elementary step *Hf(NH)Br → *Hf(HBr)N on the Hf/N-terminated (100) surface of HfN by rev-vdW-DF2 (remark: this method puts whole depositions too far uphill) => reaction energy (each species adsorbed separately) 3.33 eV
orthorhombic hafnia in Pca2_1, polar orthorhombic structure, axes b < c < a, in tension along [010], other stresses relaxed by RPBE => true tensile stress (at 1% tensile strain) 3.16 GPa, true tensile stress (at 2.5% tensile strain) 7.96 GPa, true tensile stress (at 5% tensile strain) 15.9 GPa, true tensile stress (at 7.5% tensile strain) 23.6 GPa, true tensile stress (at 10% tensile strain) 30.4 GPa, true tensile stress (at 11.2% tensile strain) 32.8 GPa
α-cristobalite SiO2(101) slab with single (Q3) silanols at a coverage of 4.9 nm⁻², N atom (in C8H20HfN2; bonded to 2 C and Hf; one of 2 alike) of the adsorbed product of the step O-Hf(NEt2)3* + H → O-Hf(NEt2)2* + HNEt2 (earlier: Hf(NEt2)4 binds at O-H and loses NEt2 as HNEt2), coverage 0.61 per nm² by HSE06 ΔSCF on r2SCAN+rVV10 geometries (remark: its lab check passed, but had no case like this; the product may have lower forms) => core-level N 1s binding energy (from the vacuum level of the adsorbate-free surface, calibrated to one measured line) 402.59 eV
reaction Ru(dmbd)(CO)3* → Ru(CH3C(CH)C(CH2)CH3)(CO)3* + H* on Ru(10-15) precovered with 11.8 H per nm², 1.69 nm² cell, dmbd: 2,3-dimethylbutadiene by rev-vdW-DF2 (remark: this method missed its lab check on clean surfaces' barriers) => energy of the transition state relative to the gas-phase reactant -1.97 eV
pristine RuAl(110), ordered monolayer of the alcohol C12H26O (R-OH → RO* + ½ H2, R = dodecyl) by optB88-vdW on rev-vdW-DF2 geometries (remark: this kind of calculation missed its lab check; r2SCAN+rVV10's magnetism here may be an artefact) => packing density with the lowest energy per molecule (out of 3.19, 3.99 and 5.32) 3.99 molecules/nm²
(Mg, Ge) co-doped layered hexagonal AlN with 16.7% Mg and 16.7% Ge on the cation sites, layers held flat, stress-free, one quasi-random Al32Mg8Ge8N48 cell by GGA-PBEsol (remark: not checked against measurements) => energy relative to the wurtzite phase 217.2 meV per formula unit
4H-silicon carbide, Mg–N defect pair (MgSi–NC), 4H polytype, charge 0, spin 1/2, on the hexagonal site of C and the quasi-cubic site of Si, about C1 symmetry, nucleus: Si with 4 C at 1.85 to 1.89 Å, 1.85 Å from the atom with the most spin by HSE (remark: the isotropic part lacks core polarization) => principal ²⁹Si hyperfine value (smallest in size) 28.9 MHz, principal ²⁹Si hyperfine value (middle in size) 29.1 MHz, principal ²⁹Si hyperfine value (largest in size) 30.3 MHz
ligand swap between SiH[N(CH3)2]3 and BH3 in the gas phase, forming SiH2[N(CH3)2]2 + BH2N(CH3)2 by ωB97M-V//ωB97X-D3(BJ) => Eckart tunneling factor at the highest transition state (100 °C) 1, Eckart tunneling factor at the highest transition state (200 °C) 1, Eckart tunneling factor at the highest transition state (300 °C) 1, Eckart tunneling factor at the highest transition state (400 °C) 1
amorphous InGaZnO_x (In/Ga/Zn molar ratio 1/2/1), Zn atom (bonded to 5 O at 1.96 to 2.39 Å), defect-free, quenched sample 5 by LAK on r2SCAN geometries (remark: such values missed their lab check; a learned potential made the glass) => quadrupole coupling C_Q of ⁶⁷Zn -18.2 MHz
cubic molybdenum in Im-3m, random substitution of molybdenum by titanium, 25.0 per 100 lattice sites by GGA-PBEsol => typical distance from Ti to the nearest Ti 2.76 Å, typical distance from Ti to the nearest Mo 2.68 Å, typical distance from Mo to the nearest Mo 2.67 Å
amorphous InGaZnO_x (In/Ga/Zn molar ratio 5/1/6), In atom (bonded to 5 O and 1 H; to 6 O without the defect; 2.01 Å from the defect) at an O vacancy holding one H (charge +1; as H on metal; the missing O was bonded to 3 In; nearest metals In at 2.1 Å, In at 2.3 Å, In at 2.5 Å, Zn at 3.4 Å and In at 3.5 Å) by r²SCAN (remark: not checked against measurements; a learned potential made the glass; without the cell's charged background, about 0.2 eV higher per unit of positive charge; with the core hole its sign may differ) => initial-state In 1s binding-energy shift (relative to its element's mean in the defect-free film) 0.16 eV, initial-state In 1s binding-energy shift (relative to the same atom without the defect) 0.72 eV
tetragonal P42/nmc Hf0.5Zr0.5O2 co-doped with La on 6.25% of cation sites and H on 3.12% of anion sites, stress-free, one quasi-random Hf15Zr15La2O62H2 cell by r²SCAN (remark: not checked against measurements; the tetragonal cell is distorted, and is tetragonal only on average) => mean optical permittivity 4.89
hydroxylated (001) surface of anatase TiO2, bearing 4.7 terminal OH groups per square nanometre, reaction O-TiBr3* + H2O → O-TiBr2(OH)* + HBr (co-reactant's ligand exchange; following O-H* + TiBr4 → O-TiBr3* + HBr; the grafted Ti is bonded to one O and one OH of the surface), 1.28 nm² cell by HSE06-D3(BJ)//r2SCAN+rVV10 (remark: r2SCAN+rVV10 missed its lab check on barriers; the barrier may be largely the molecule's release from another site; the saddle covers only part of the step; the saddle may be that of another motion) => activation barrier (from the adsorbed state) 0.57 eV, transition-state energy (relative to the separated reactants) -0.19 eV, reverse barrier (from an intermediate) 0.24 eV, overall barrier (largest rise from any state to a later one, desorption included) 0.97 eV
amorphous In-Ga-Zn oxide (In:Ga:Zn = 5:1:3), Ga atom (bonded to 5 O; 3.48 Å from the defect) at an O vacancy holding two H (charge 0; as two H on metals; the missing O was bonded to 2 In and 2 Zn; nearest metals In at 2.1 Å, Zn at 2.3 Å, In at 2.4 Å, Zn at 2.6 Å and Zn at 3.7 Å) by r²SCAN (remark: such values missed their lab check; a learned potential made the glass) => quadrupole coupling C_Q of ⁷¹Ga 9.1 MHz, field-gradient asymmetry η 0.85
Zr diffusing along the Ir(111)/TiN(111) CSL interface (Ti termination), matched at 16:13 surface cells, rotated by 13.9°, TiN strained by 0.8% and 0.8% by GGA-PBEsol (remark: the same calculation in r2SCAN missed its lab check; an idealized interface) => energy of the substitutional Zr above the most stable state of Zr there 0.00 eV
cubic rhodium aluminide in Pm-3m, Bi-for-Rh substitution (BiRh), rich limits set by the pure elements or spontaneous vacancies, ignoring other compounds by optB86b-vdW on r2SCAN geometries (remark: not checked against measurements; may not be converged with the cell's size) => solution energy (Rh-rich, Bi from bulk Bi) 6.15 eV, solution energy (Al-rich, Bi from bulk Bi) 4.42 eV
W2C in P-31m, O migration by the interstitial mechanism by PBEsol on rescaled r2SCAN geometries (remark: not checked against measurements) => migration barrier for diffusion within the (001) plane (without zero-point energy) 0.81 eV, migration barrier for diffusion within the (001) plane (with zero-point energy from r2SCAN) 0.77 eV
the reaction Cu(P(CH3)3)(acac)* → Cu(P(CH3)3)* + acac* on Al-terminated θ-CuAl2(001) precovered with 8.2 O per nm², 1.83 nm² cell, acac: acetylacetonate by r2SCAN+rVV10//rev-vdW-DF2 (remark: the same calculation in rev-vdW-DF2 missed its lab check on clean surfaces' barriers; the surface itself rearranges; the layer rearranges into a lower form than its reference; it may split as it lands; the layer has a lower arrangement that the search missed; the saddle has no imaginary mode on a rigid slab; counts from the reactant's rearranged layer; the search may have missed a lower arrangement of the layer; the saddle is mainly another motion than the bond's breaking) => activation barrier from the adsorbed reactant 0.14 eV
gaseous Mo(NCMe)2, name: bis(acetonitrile)molybdenum by binary-encounter-Bethe (BEB) theory on G0W0 levels//ωB97X-D3(BJ) (remark: not checked against measurements) => total electron-impact ionization cross section at 8 eV 0.0357 Å², total electron-impact ionization cross section at 10 eV 0.979 Å², total electron-impact ionization cross section at 12 eV 2.05 Å², total electron-impact ionization cross section at 15 eV 4.32 Å², total electron-impact ionization cross section at 20 eV 8.80 Å², total electron-impact ionization cross section at 30 eV 14.7 Å²
clean InN(0001)-2×2 with In adatoms, reaction NH2N(CH3)2(g) → NH2* + N(CH3)2* (dissociative adsorption; NH2 goes to the In rest atom and N(CH3)2 to the In adatom) at an adatom and the nearest rest atom (bare In and bare In), 1.30 nm² cell by RPBE//r2SCAN+rVV10 (remark: r2SCAN+rVV10 missed its lab check on barriers; its electronic state is in doubt) => transition-state energy (relative to the separated reactants) 0.25 eV, reverse barrier 2.21 eV
bare β-Mo2N(001), etch step HF(g) → F (on 1 Mo) + H (on 1 N) (HF splitting its H-F bond, starting over Mo and N), 1.44 nm² cell by rev-vdW-DF2//r2SCAN+rVV10 (remark: not checked against measurements; its electronic state is in doubt; r2SCAN+rVV10's magnetism here may be an artefact; the surface is metastable, as it has a lower form) => activation barrier (from the adsorbed state) 0.10 eV, transition-state energy (relative to the separated reactants) -0.29 eV, reverse barrier 0.77 eV
gas-phase dissociation Co(CO)(NO)(NCMe)⁻ (rearranged) → Co(NO)(NCMe)⁻ + CO, NCMe: acetonitrile by ωB97M-V//ωB97X-D3(BJ) (remark: not checked against measurements; the double hybrid and the other functionals disagree; the ion may have a lower form; spin-contaminated) => dissociation energy at 0 K 1.16 eV
Si2H6* → SiH3SiH2* + H* on a CoSi(100) slab (Co/Si-terminated) with a preadsorbed EtCp coverage of 1.9 nm⁻², 1.56 nm² cell by rev-vdW-DF2 (remark: this method missed its lab check on clean surfaces' barriers; it may split as it lands) => activation barrier from the adsorbed reactant 0.26 eV
amorphous Ti36Al24C40, melt-quenched by GGA-PBEsol (remark: some light atoms bonded to each other; not fully relaxed; a learned potential made the glass) => typical distance from Al to the nearest Al 2.68 Å, typical distance from Al to the nearest Ti 2.67 Å, typical distance from Al to the nearest C 2.02 Å, typical distance from Ti to the nearest Ti 2.81 Å, typical distance from Ti to the nearest C 2.07 Å, typical distance from C to the nearest C 2.64 Å
rock salt magnesium oxide, B–Sc defect pair (BMg–ScMg), charge +2, Cs symmetry, atom: the defect's B, with 3 O and 3 Mg as neighbours by r²SCAN => on-site force constant (stiffest axis, with all other atoms held) 41.3 eV/Å², on-site force constant (middle axis, with all other atoms held) 40.8 eV/Å², on-site force constant (softest axis, with all other atoms held) 17.3 eV/Å²
gaseous GeH2(OH)2, name: dihydroxygermane by G0W0@ωB97X-D3(BJ)//ωB97X-D3(BJ) (remark: not checked against measurements) => binding energy of occupied level 9 (counted from the highest, with levels of like energy grouped) 31.0 eV
the reaction Cu(vtms)* → Cu* + vtms* on Cu(111), vtms: vinyltrimethylsilane, SiC5H12 by RPBE//rev-vdW-DF2 (remark: this method puts whole depositions too far uphill) => reaction energy (each species adsorbed separately) 1.13 eV
β-phase Si3N4(0001) at coverages of 6.0 NH2 nm⁻² and 6.0 NH nm⁻², reaction Si-N-H* + Si2Cl6 → Si-N-Si(SiCl3)Cl2* + HCl (next cycle's ligand exchange; following N-H* + SiCl4 → N-SiCl3* + HCl and then N-SiCl3* + NH3 → N-SiCl2(NH2)* + HCl and then N-SiCl2(NH2)* + NH3 → N-SiCl(NH2)2* + HCl and then N-SiCl(NH2)2* + NH3 → N-Si(NH2)3* + HCl; the grafted Si is bonded to one NH of the surface; SiCl3 = trichlorosilyl), 1.50 nm² cell by transition-state theory on HSE06-D3(BJ)//r2SCAN+rVV10 (remark: r2SCAN+rVV10 missed its lab check on barriers; the products lie above the transition state) => log10 of the rate constant of crossing the barrier in s⁻¹ (from the adsorbed state, 100 °C) 10.5, log10 of the rate constant of crossing the barrier in s⁻¹ (from the adsorbed state, 200 °C) 11.2, log10 of the rate constant of crossing the barrier in s⁻¹ (from the adsorbed state, 300 °C) 11.7, log10 of the rate constant of crossing the barrier in s⁻¹ (from the adsorbed state, 400 °C) 12.0
interstitial Cr impurity in hydrogenated silicon carbonitride dielectric (amorphous SiCN:H, [H] = 39 at.%), charge +2, Fermi level at mid-gap, mean over cells' lowest sites by PBEsol on r2SCAN geometries (remark: not checked against measurements; the glass is a bond-switching model; the glass settled further in some cells) => solution energy (against bulk Cr) 3.79 eV, solution energy (against a free Cr atom) -0.96 eV
Al,F-codoped polar orthorhombic Hf0.5Zr0.5O2 (Pca2₁) with Al on 6.25% of cation sites and F on 3.12% of anion sites, stress-free, one quasi-random Hf15Zr15Al2O62F2 cell, uniform polarization reversal with the polar and spacer layers swapping roles by r²SCAN (remark: the same calculation in r2SCAN+rVV10 missed its lab check; another path to the same state is lower; real films switch at far lower fields) => intrinsic coercive field from the path's steepest slope (forward) 9.4 MV/cm, intrinsic coercive field from the path's steepest slope (backward) 7.2 MV/cm
uncoated beta-Ga2O3(010), ordered monolayer of the phosphonic acid C10H6F17O3P (R-PO(OH)2 → RPO3H* + H*, R = 1H,1H,2H,2H-perfluorodecyl, H* on a surface anion), 1.46 molecules per nm², 1 per cell by rev-vdW-DF2 (remark: this kind of calculation missed its lab check; protons moved, so the layer isn't quite the equation's product) => monolayer thickness (from the uncoated surface's top atom to the molecules', not counting H) 8.3 Å
GeSe with an amorphous structure, reaction Ge-Se + HF → Ge-F + H-Se of one molecule with one Ge-Se bond, at one 2.4 Å bond picked as typical, with the attacked Ge bonded to 4 Se, and the leaving Se to 2 Ge at an angle of 98° to the bond by rev-vdW-DF2 on r2SCAN+rVV10 geometries (remark: the same calculation in r2SCAN+rVV10 missed its lab check on reaction energies; a learned potential made the glass) => reaction energy (from the free gas and the empty glass, negative if favourable) 0.73 eV